Simulation summary

compound; space group; case; functional; remark; three-axis average of the transverse orbital MR at a field-mean free path product of 100 T nm [%]; three-axis average of the transverse orbital MR at a field-mean free path product of 1000 T nm [%]; orbital magnetoresistance with field parallel to current (average of three axes, B times mean free path = 100 T nm) [%]; orbital magnetoresistance with field parallel to current (average of three axes, B times mean free path = 1000 T nm) [%]
Li2PdSb; F-43m; r2SCAN-relaxed structure; r²SCAN + Boltzmann transport with a constant mean free path; not checked against measurements; 0.53; 18; 0.47; 16
IrIn3; P42/mnm; r2SCAN-relaxed structure; HSE06 + Boltzmann transport with a constant mean free path; not checked against measurements; 3.1; 100; 2.3; 48
Pd16S7; I-43m; r2SCAN structure; HSE06 + Boltzmann transport with a constant mean free path; not checked against measurements; 2.6; 67; 1.7; 27
Nb2PdS6; C2/m; r2SCAN structure, axes b < c < a; r²SCAN + spin-orbit coupling + Boltzmann transport with a constant mean free path; "not checked against measurements; without dispersion, so weakly bound layers or chains may lie too far apart; it has a gap, or nearly one, in some functional, so may be no metal"; 2.3; 55; 2.9; 49
MnP-type IrSi; Pnma; r2SCAN structure, axes b < a < c; PBEsol + Boltzmann transport with a constant mean free path; "not checked against measurements; the lattice has imaginary phonons at 295 K in one or more functionals"; 1.2; 31; 0.42; 10
LaBi; Fm-3m; r2SCAN structure; r²SCAN + Boltzmann transport with a constant mean free path; "not checked against measurements; without dispersion, so weakly bound layers or chains may lie too far apart; its Fermi surface is small, so slight doping could change this greatly"; 7.2; 250; 0.68; 3.1
LaAl; Cmcm; DFT structure at the r2SCAN level, a axis longest and c shortest; r²SCAN + Boltzmann transport with a constant mean free path; not checked against measurements; 5.5; 120; 1.9; 23
BaAu2Sn2; P4/nmm; r2SCAN structure; PBEsol + Boltzmann transport with a constant mean free path; not checked against measurements; 3.3; 70; 1.5; 19
GeNb3S6; P63/mcm; r2SCAN-relaxed structure; HSE06 + Boltzmann transport with a constant mean free path; not checked against measurements; 1.9; 46; 0.13; 0.82
α-LuAlB4; -; after r2SCAN structural relaxation, unit cell with c < a < b; LAK + Boltzmann transport with a constant mean free path; not checked against measurements; 4.2; 68; 2.0; 23
ZrVP; Pnma; at the r2SCAN equilibrium geometry, lattice constants ordered b < a < c; HSE06 + Boltzmann transport with a constant mean free path; not checked against measurements; 4.1; 120; 1.7; 33
Ca3Pb; Pm-3m; r2SCAN-relaxed structure; PBEsol + Boltzmann transport with a constant mean free path; "not checked against measurements; it has a gap, or nearly one, in some functional, so may be no metal; the lattice has imaginary phonons at 295 K in one or more functionals"; 5.2; 150; 2.9; 23